Calculated properties

bixbyite indium oxide (space group Ia-3, no. 206), Ir(In) defect, charge +1, spin 1/2, on the In site with 6 O at a mean 2.18 Å, about Ci symmetry, nucleus: In with 6 O at 2.11 to 2.22 Å, 3.83 Å from the atom with the most spin, mean of 4 alike by PBEsol on HSE06 geometries (remark: the isotropic part lacks core polarization) -> A_iso(¹¹⁵In) 12.4 MHz, ¹¹⁵In anisotropic HF coupling A_aniso (A∥ = A_iso + 2A_aniso) 1.33 MHz